CHGNet 0.3.0 (machine-learned potential) run on CrN4TiW2 (#156), -1.2% (0001) biaxial strain finished: strain-induced change in total energy = 3.088 meV atom⁻¹, average of the two in-plane principal stresses (tension taken as positive) = -4.442 GPa
vdW-DF3-opt1 run on Cu8W (#139) finished: theoretical energy gap = 0.00 eV